With AM05, we obtain for triclinic Ag3Al4Mg2Pd (No. 1) (remark: doubtful: it includes the strain energy of another functional's geometry) an enthalpy of mixing ΔH_mix from the C2/m end members MgAg2Al2 and MgPd2Al2 of -6.674 meV/atom.